An O atom (neighbours Ga at 1.84 Å (which has 4 O), Zn at 1.95 Å (4 O), In at 2.12 Å (4 O); 3.2 Å from the defect) at an O vacancy (charge +1; the missing O was bonded to 1 In and 3 Zn; nearest metals Zn at 2.0 Å, In at 2.1 Å, Zn at 2.2 Å, Zn at 2.5 Å and Zn at 3.4 Å) in amorphous form of InGaZnO₄ was studied in DFT (r2SCAN) (remark: not checked against measurements; a learned potential made the glass; it may ionize in a larger cell; this form is never the stable one in HSE06), where its isotropic ¹⁷O hyperfine coupling equals -51.5 MHz, its principal ¹⁷O hyperfine value (smallest in size) equals -41.9 MHz, its principal ¹⁷O hyperfine value (middle in size) equals -42.2 MHz and its principal ¹⁷O hyperfine value (largest in size) equals -70.5 MHz.